Calculated properties

## the aqueous cleavage of the Si-Si bond of SiHF-Si on an edge of a ten-atom cage cut from silicon and capped with H, as on a (100) face (a cluster model of silicon) by NH2O⁻, 3 further explicit waters, etchant at 1 mol/L, associative path
ωB97M-V/C-PCM//B3LYP-D4 results
remark: this method missed its lab check; no saddle was found, so a constrained structure stands in for it
relative Gibbs energy of TS1 (Si-O formation, 25 °C, separated reactants taken as zero): 23.9 kJ/mol